When a ferroelectric Pca2_1 HfO₂(001) film sandwiched between W(110) electrodes under short-circuit conditions (8 cation planes thick, bcc W strained to fit the film, abrupt single-domain model, polarization counted from cubic fluorite, with 1/2 H added for each outermost cation at its top interface, polarized away from the top interface) is calculated with r2SCAN+rVV10 (remark: not checked against measurements), the out-of-plane zero-field polarization of the structure at the film center, relative to cubic fluorite is 56.8 μC cm⁻², the D (mid-film) is 57.6 μC cm⁻², the mid-film strain along the film normal, referenced to bulk with identical in-plane lattice constants is -0.2 % and the mean out-of-plane polar cation–anion off-centring in the bulk material is 0.29 Å. When a shorted MIM capacitor with a wurtzite Al₀.₆₇Sc₀.₃₃N(0001) dielectric and Mo(110) electrodes (8 cation planes thick, ordered alloy with zigzag chains of the rarer cation, bcc Mo strained to fit the film, single domain, with In in place of all the outermost cations at its top interface, polarized away from the top interface) is calculated with r2SCAN+rVV10 (remark: not checked against measurements; an interface reacted), the Pz(mid-film structure) − Pz(layered hexagonal) at zero field is 104.7 μC cm⁻², the D (mid-film) is 104.3 μC cm⁻² and the mid-film strain along the film normal, referenced to bulk with identical in-plane lattice constants is -0.1 %. When a ferroelectric Pca2_1 Hf₀.₅Zr₀.₅O₂(001) film sandwiched between Mo(110) electrodes under short-circuit conditions (8 cation planes thick, ordered alloy, bcc Mo strained to the oxide's in-plane lattice, abrupt single-domain model, P relative to fluorite (cubic), top Mo electrode with its interface plane replaced by Pt, P away from the top interface) is calculated with r2SCAN+rVV10 (remark: not checked against measurements; an electrode reconstructed), the out-of-plane zero-field polarization of the structure at the film center, relative to cubic fluorite is 47.2 μC cm⁻², the D (mid-film) is 45.3 μC cm⁻² and the mid-film strain along the film normal, referenced to bulk with identical in-plane lattice constants is 0.2 %. We ran r2SCAN+rVV10 on a shorted capacitor of wurtzite Al0.67Sc0.33N (0001) between Ti-ended TiN(111) electrodes (8 cation planes thick, ordered alloy with zigzag chains of the rarer cation, rock-salt TiN strained to fit the film, abrupt single-domain model, with Mo in place of the metal of the electrode's first plane at its top interface, polarized toward the top interface) (remark: not checked against measurements; the electrode is strained by up to 5.6%) and found that its Pz(mid-film structure) − Pz(layered hexagonal) at zero field is 111.9 μC cm⁻², its D (mid-film) is 114.8 μC cm⁻² and its mid-film strain along the film normal, referenced to bulk with identical in-plane lattice constants is 0.7 %. When a ferroelectric Pca2_1 HfO₂(111) film sandwiched between Ru(0001) electrodes under short-circuit conditions (6 cation planes thick, hcp Ru strained to fit the film, abrupt single-domain model, polarization counted from cubic fluorite, with 1/2 H added for each outermost cation at its top interface, polarized toward the top interface) is calculated with r2SCAN+rVV10 (remark: not checked against measurements), the out-of-plane zero-field polarization of the structure at the film center, relative to cubic fluorite is 33.8 μC cm⁻², the D (mid-film) is 34.1 μC cm⁻², the mid-film strain along the film normal, referenced to bulk with identical in-plane lattice constants is 0.0 % and the mean out-of-plane polar cation–anion off-centring in the bulk material is 0.17 Å. When a shorted capacitor of polar (Pca21) Hf0.5Zr0.5O2 (001) on Ti-ended TiN(111) and under Pd(111) (8 cation planes thick, ordered alloy, rock-salt TiN and fcc Pd strained to fit the film, abrupt single-domain model, polarization counted from cubic fluorite, polarized away from the top interface) is calculated with r2SCAN+rVV10 (remark: not checked against measurements; the top electrode is strained by up to 5.4%; the film became distorted at an interface), the out-of-plane zero-field polarization of the structure at the film center, relative to cubic fluorite is 36.7 μC cm⁻², the D (mid-film) is 32.2 μC cm⁻² and the mid-film strain along the film normal, referenced to bulk with identical in-plane lattice constants is 0.5 %. When a short-circuited CoSi₂(001)/Hf₀.₅Zr₀.₅O₂(001)/CoSi₂(001) capacitor with a ferroelectric Pca2_1 film and Si-terminated electrodes (8 cation planes thick, ordered alloy, fluorite-type CoSi2 strained to fit the film, abrupt single-domain model, polarization counted from cubic fluorite, with 1/2 F added for each outermost cation at its top interface, polarized toward the top interface) is calculated with r2SCAN+rVV10 (remark: not checked against measurements; the electrode is strained by up to 5.1%), the out-of-plane zero-field polarization of the structure at the film center, relative to cubic fluorite is 54.7 μC cm⁻², the D (mid-film) is 54.7 μC cm⁻² and the mid-film strain along the film normal, referenced to bulk with identical in-plane lattice constants is -0.1 %. When a shorted MIM capacitor with a wurtzite Al₀.₆₇Sc₀.₃₃N(0001) dielectric and Pt(111) electrodes (8 cation monolayers, zigzag cation ordering, fcc Pt electrodes strained to the film's in-plane lattice, abrupt single-domain, electrode metal of the first plane at the top interface swapped for Al, P pointing from the top interface toward the bottom one) is calculated with r2SCAN+rVV10 (remark: not checked against measurements; an electrode reconstructed), the Pz(mid-film structure) − Pz(layered hexagonal) at zero field is 107.1 μC cm⁻², the D (mid-film) is 107.2 μC cm⁻² and the mid-film strain along the film normal, referenced to bulk with identical in-plane lattice constants is 0.1 %. When a ferroelectric Pca2_1 Hf₀.₅Zr₀.₅O₂(001) film sandwiched between W(110) electrodes under short-circuit conditions (8 cation planes thick, ordered alloy, bcc W strained to fit the film, abrupt single-domain model, polarization counted from cubic fluorite, with Hf in place of all the outermost cations at its top interface, polarized toward the top interface) is calculated with r2SCAN+rVV10 (remark: not checked against measurements), the out-of-plane zero-field polarization of the structure at the film center, relative to cubic fluorite is 58.4 μC cm⁻², the D (mid-film) is 59.6 μC cm⁻², the mid-film strain along the film normal, referenced to bulk with identical in-plane lattice constants is -0.2 % and the mean out-of-plane polar cation–anion off-centring in the bulk material is 0.29 Å. When a shorted MIM capacitor with a wurtzite AlN(0001) dielectric and Pt(111) electrodes (8 cation planes thick, fcc Pt strained to fit the film, single domain, with 1/3 O added for each outermost cation at its top interface, polarized away from the top interface) is calculated with r2SCAN+rVV10 (remark: not checked against measurements; an electrode reconstructed; an interface reacted), the Pz(mid-film structure) − Pz(layered hexagonal) at zero field is 135.6 μC cm⁻², the D (mid-film) is 135.9 μC cm⁻² and the mid-film strain along the film normal, referenced to bulk with identical in-plane lattice constants is 0.0 %.